DFT results

The neutral point defect Mn<sub>Li</sub> (site 1 of 2) in ZrMnLi<sub>2</sub>Se<sub>4</sub> (P2/m) (periodic cell with 32 atoms) was studied in PBEsol+DMFT (remark: not the ground state), where its largest lasting moment of a d shell in the paramagnet equals 4.508 μB and its largest instantaneous moment of a d shell equals 4.551 μB.
Within HSE, the neutral point defect V<sub>Ta</sub> (next to 2 Fe, 6 Nb and 6 Ta) in FeNb<sub>2</sub>Ta<sub>3</sub> (Cmmm) (periodic cell with 24 atoms) is found to have a density of states within about 0.4 eV of the Fermi level of 0.874 states/eV per atom, a spin polarisation near the Fermi level of 4.33 %, a net spin moment of the cell of 6.617 μB and a largest spin moment on one atom of 3.042 μB.
Within GGA-PBEsol, the (110) face of AlGa<sub>2</sub>Ni<sub>3</sub> (P4/mmm) (thickness t = 8.1 Å) is found to have a work function of 4.78 eV.
The point defect P<sub>Te</sub> in ordered Cd<sub>0.75</sub>Hg<sub>0.25</sub>Se<sub>0.5</sub>Te<sub>0.5</sub> (Amm2) (1 out of 8) was studied in r²SCAN, where its lattice constant a equals 4.444 Å, its lattice constant b equals 8.957 Å, its lattice constant c equals 12.61 Å, its mean distance from the doped site to its 4 nearest neighbours equals 2.500 Å and its change in volume per atom equals -2.185 %.
Ir<sub>4</sub>Fe<sub>3</sub>Cr (I4/mmm) was studied in PET-OMat-S (machine-learned potential) (remark: without LO-TO splitting), where its highest zone-center phonon frequency equals 305 cm⁻¹.
Ca<sub>4</sub>GeS<sub>5</sub> (I4) was studied in r²SCAN (remark: doubtful), where its mean electron effective mass equals 0.46 electron masses.
Ba2Sr2S3O (I4/mmm) was studied in HSE, where its shear modulus (Hill average) equals 30.39 GPa, its Young's modulus (Hill average) equals 76.00 GPa, its Poisson's ratio (Hill average) equals 0.251, its longitudinal speed of sound in a polycrystal equals 4.673 km/s, its transverse speed of sound in a polycrystal equals 2.696 km/s and its elastic Debye temperature equals 293.8 K.
The neutral point defect Cu<sub>Si</sub> (5-fold site) in CuPd<sub>4</sub>Sr<sub>2</sub>Si<sub>3</sub> (P-4m2) (periodic cell with 30 atoms) was studied in HSE, where its density of states within about 0.4 eV of the Fermi level equals 0.390 states/eV per atom.